[DFT-r2SCAN] Si2CSn [Fmm2], -1% uniaxial strain along [001]: maximum distance from C to its first-shell neighbors = 1.916 Å, mean lateral strain ε_lat = 0.238 %